| Crystal | Symmetry | System | Theory | Remark | Result |
|---|---|---|---|---|---|
| YInO3 | P63cm | Ni substituting for In, 1 in 6 | HSE06 | - | calculated gap between filled and empty levels 2.336 eV; net spin moment of the cell 3 μB; largest spin moment on one atom 2.063 μB |
| Ga3BP4 | #115 | point defect Sn_Ga (site 2 of 2), 1 of 12 replaced | HSE06 | - | calculated gap between filled and empty levels 0.000 eV |
| Y3BiO6 | #148 | point defect Ge_Bi (site 2 of 2), 1 of 4 replaced | PBE0-1/3 | - | calculated gap between filled and empty levels 2.509 eV; net spin moment of the cell 1 μB; largest spin moment on one atom 0.295 μB |
| In2AlP3 | #21 | neutral point defect V_P (next to 1 Al and 3 In), 24 atoms per supercell | PBEsol | - | calculated gap between filled and empty levels 0.000 eV |
| Ga8Te4Se3S | P1 | Pb substituting for Ga (site 3 of 8), 1 in 16 | LDA | doubtful: the moment doesn't fit the electron count, so bands are partly filled on this k-mesh | calculated gap between filled and empty levels 0.000 eV |
| GaAl3N2P2 | #8 | - | r²SCAN | - | calculated gap between filled and empty levels 0.000 eV |
| BaLa2SnO6 | #14 | vanadium atom occupying a Sn lattice site, 1 of 4 replaced | PBEsol | - | calculated gap between filled and empty levels 0.222 eV |
| Ga5PSb4 | I-4 | Ge substituting for Ga (next to 4 Sb), 1 in 20 | PBEsol+D3(BJ) | - | calculated gap between filled and empty levels 0.000 eV |